Calculated properties

formula & space group & functional & remark & formation energy [eV per atom] & observed \\
\hline
Tl₂Pd₃Se₄ & Fmmm, no. 69 & DFT (PBEsol) & - & -0.3 & - \\
Mo₂As₂P & Cm, no. 8 & DFT (PBEsol) & - & -0.4 & - \\
GeBiTe₃ & P2₁/m, no. 11 & DFT-LDA & - & -0.1 & - \\
La3ScI4Br4 & Cm & r2SCAN+D3(BJ) & - & -1.9 & - \\
rock-salt SrS & Fm-3m & DFT-LDA & doubtful: it includes the strain energy of another functional's geometry & -2.3 & formation enthalpy -452.3 kJ/mol (298 K) \\
Hf₅ZrAl₂C₂ & Amm2, no. 38 & r2SCAN+SOC & doubtful: it includes the strain energy of another functional's geometry & -0.7 & - \\
IrPt₂S₆ & C2/m, no. 12 & rVV10 & - & -0.4 & - \\
In₆NP₃As₂ & Cm, no. 8 & DFT (r2SCAN) & doubtful: it includes the strain energy of another functional's geometry & -0.2 & - \\